DFT results

Crystal	Symmetry	System	Method	Remark	Result
Dy2CuB8O16	No. 14	V_{O}^0 center, Wyckoff position 4e at (0.23, 0.09, 0.35), O-rich limit	r²SCAN	-	formation energy without structural relaxation 7.07 eV
La4FeSb2S10	No. 57	V_{Sb}^0 center, Wyckoff position 4d at (0.04, 0.96, 0.25), in the Sb-rich limit	r²SCAN	-	formation energy without structural relaxation 2.28 eV; Δμ_tot 0.8 μ_B
GeAs2Te4	R-3m	neutral Ge vacancy, Ge-rich	r2SCAN+rVV10	-	formation energy without structural relaxation 0.24 eV; Δμ_tot 0.0 μ_B
L12 FeNi3	No. 221	V_{Ni}^0 center, at the Ni-rich extreme	r²SCAN	-	formation energy without structural relaxation 1.84 eV; Δμ_tot -0.8 μ_B
La2CrO6	No. 15	V_{La}^0 center, at the La-rich extreme	r²SCAN	-	formation energy without structural relaxation 15.35 eV; Δμ_tot 1 μ_B
ZnAlON	Pmc21	neutral O vacancy, O-rich	r²SCAN	-	formation energy without structural relaxation 6.31 eV; Δμ_tot 0.0 μ_B
τ4-FeAl3Si2	No. 60	V_{Al}^0 center, 8d site (0.14, 0.37, 0.14), Al-rich conditions	r²SCAN	-	formation energy without structural relaxation 2.07 eV; Δμ_tot 0.0 μ_B
CH7CuN9	No. 15	V_{H}^0 center, 8f position, fractional coordinates 0.19, 0.14, 0.37, hydrogen-rich environment	r2SCAN+rVV10	-	formation energy without structural relaxation 2.64 eV; Δμ_tot 1 μ_B
AgAl3As2Se2	No. 115	V_{Al}^0 center, Wyckoff position 2f at (0.5, 0.5, 0.26), in the Al-rich limit	r²SCAN	-	formation energy without structural relaxation 4.67 eV
B20 PtAl	P213	neutral Al vacancy, Al-rich	r²SCAN	-	formation energy without structural relaxation 3.42 eV; Δμ_tot 0.0 μ_B
LaCu4P3	No. 129	V_{P}^0 center, Wyckoff 2c, x = 0.25, y = 0.25, z = 0.47, phosphorus-rich	r²SCAN	ends as Cu on P's site beside a vacancy of Cu	formation energy without structural relaxation 2.35 eV; Δμ_tot 0.0 μ_B
Ce3Ru4Al12	No. 194	V_{Ce}^0 center, at the Ce-rich extreme	r²SCAN	-	formation energy without structural relaxation 3.55 eV; Δμ_tot 1.1 μ_B
VSiP	No. 12	v_{V}^0 center, at the V-rich extreme	r²SCAN	-	formation energy without structural relaxation 3.43 eV; Δμ_tot 0.0 μ_B
TiMoC2	No. 160	V_{C}^0 center, Wyckoff 3a, (x, y, z) = (0, 0, 0.42), C-rich chemical potentials	r²SCAN	-	formation energy without structural relaxation 2.29 eV; Δμ_tot 0.0 μ_B
InGaF6	No. 148	V_{In}^0 center, at the In-rich extreme	r²SCAN	-	formation energy without structural relaxation 15.57 eV; Δμ_tot 1 μ_B
Ba4GaSbO8	No. 65	V_{Sb}^0 center, at the Sb-rich extreme	r²SCAN	-	formation energy without structural relaxation 12.87 eV; Δμ_tot 1 μ_B